Computed values

| Compound | Space group | Theory | Remark | Cell volume per atom [Å³/atom] |
|---|---|---|---|---|
| Al6Ag5 | C2/m | GGA-PBEsol | - | 16.2 |
| PtTa4 | P-1 | HSE06 hybrid DFT | - | 17.4 |
| Ga2In3P3Sb2 | Cm | HSE06 hybrid DFT | - | 26.7 |
| Zn4Cd2Mg2Te3Se5 | Pm | PET-OMat-S+D3(BJ) (machine-learned potential) | - | 27.1 |
| Al6Zr3HfSc2 | Imm2 | r2SCAN meta-GGA | - | 19.1 |
| Ag2CaSrF8 | I422 | r2SCAN meta-GGA | - | 14.6 |
| Pt2Ni5 | I4/mmm | SevenNet-l3i5 (machine-learned potential) | - | 12.8 |
| ZnAgPS3O | P1 | r2SCAN meta-GGA | - | 20.3 |
| Al2Mg2Te2Se3 | C2/m | rev-vdW-DF2 | - | 25.7 |
| Co3TaTi2 | P4/mmm | r2SCAN meta-GGA | - | 13.1 |
| Ge4Ga4Bi4Se3S | P3m1 | HSE06+D3 | - | 28.4 |
| Ba3As | R-3m | PET-OMat-S (machine-learned potential) | - | 57.5 |
| Rh2AsBi | P2_1/c | GGA-PBEsol | - | 18.1 |
| Al2PtCo3Ir2 | Pmmm | r2SCAN meta-GGA | doubtful | 13.2 |
| CrTiHfSi2 | Cmmm | SevenNet-0 (machine-learned potential) | doubtful: it relaxed to a cell whose proportions differ from the given one's by over 8% | 15.2 |
| Ca3Mg2Al | P4/mmm | r2SCAN meta-GGA | - | 29.2 |
| Cu2CoLa6Ba3 | P-31m | GGA-PBEsol | - | 36.0 |
| Ti6Ge2Pt | P-62m | r2SCAN meta-GGA | - | 16.4 |
| In4Zn3MgAs4Se4 | R3m | GGA-PBEsol | - | 26.0 |
| NiRuMo2 | I4/mmm | GGA-PBEsol | - | 13.5 |
| MnLa2KO5 | Immm | HISS | - | 15.1 |
| Zn3Sr2BaO6 | C2 | MACE-MPA-0 (machine-learned potential) | - | 16.4 |
| W2Ti | I4/mmm | r2SCAN+SOC | - | 15.9 |
| Al2GaN3 | Cc | GGA-PBEsol | - | 10.8 |